First-principles data

Within HSE, Ga4 I5 Na1 (space group I4/m) is found to have a computed band gap Eg of 2.22 eV.
Within HSE, S4 Tl2 U1 Y1 (space group P2/m) is found to have a computed band gap Eg of 0.79 eV.